compound & symmetry & functional & θ$_{CW}$ [K] & lab value \\
\hline
tetragonal Gd$_2$CaS$_2$F$_4$ & No. 139 & r²SCAN & -0.97 & - \\
γ-MnO$_2$ & No. 12 & r²SCAN & -170 & MnO2 (phase not stated): Curie-Weiss temperature -480 K \\